{"formula": "orthorhombic Al2YLuO6", "sg": "Imm2", "case": "on the lattice of LaYAl2O6", "xc": "HSE06", "theoretical smallest direct gap [eV]": 5.990}
{"formula": "hexagonal ordered GaSe0.5S0.5", "sg": "P-6m2", "xc": "HSE06@PBE", "theoretical smallest direct gap [eV]": 1.818}
{"formula": "CsMgF3", "sg": "Pm-3m", "xc": "GW (G0W0 from PBE)", "theoretical smallest direct gap [eV]": 10.58}
{"formula": "rhombohedral ordered AlP0.5As0.5", "sg": "R3m", "xc": "PBE", "theoretical smallest direct gap [eV]": 2.105}
{"formula": "orthorhombic ordered Ge0.5Si0.5O2", "sg": "C222_1", "xc": "r²SCAN+rVV10", "theoretical smallest direct gap [eV]": 4.890}
{"formula": "Ca3NCl3", "sg": "Pm-3m", "case": "at 1 GPa", "xc": "HSE06@PBE", "theoretical smallest direct gap [eV]": 2.744}
{"formula": "tetragonal Cd2Y2KCsN4", "sg": "I-42m", "case": "+1.6% biaxial strain in the (001) plane", "xc": "HSE06@PBE", "theoretical smallest direct gap [eV]": 1.961}
{"formula": "α-LiFeO2-type lithium indate", "case": "-1.2% biaxial strain in the (001) plane", "xc": "RPBE", "theoretical smallest direct gap [eV]": 2.107}
{"formula": "monoclinic ordered In0.5Al0.5Sb", "sg": "Cm", "case": "+1.5% biaxial strain in the (010) plane", "xc": "optB88-vdW", "theoretical smallest direct gap [eV]": 0.254}
{"formula": "HfZrSe4", "case": "sheet, +3% uniaxial strain along a shortest lattice vector, other dimensions held", "xc": "PBE", "theoretical smallest direct gap [eV]": 0.566}
{"formula": "ScSbSe2Te", "case": "2D sheet, +0.5% biaxial strain in its plane", "xc": "HSE06", "theoretical smallest direct gap [eV]": 1.125}
{"formula": "Sb2S3", "case": "sheet, +4.8% uniaxial strain along a shortest lattice vector, other dimensions held", "xc": "LDA", "theoretical smallest direct gap [eV]": 0.876}
{"formula": "tetragonal ZrHfGe2O8", "sg": "I-4m2", "xc": "LDA", "theoretical smallest direct gap [eV]": 4.089}
{"formula": "orthorhombic caesium calcium iodide (CsCaI3)", "sg": "Pnma", "case": "on the lattice of RbCaI3", "xc": "PBE0@PBE", "theoretical smallest direct gap [eV]": 5.336}
{"formula": "trigonal In2AlY3N6", "sg": "P31m", "xc": "HSE06@PBE", "theoretical smallest direct gap [eV]": 2.023}
{"formula": "tetragonal SnCdO2", "sg": "P4mm", "xc": "PBE", "theoretical smallest direct gap [eV]": 1.142}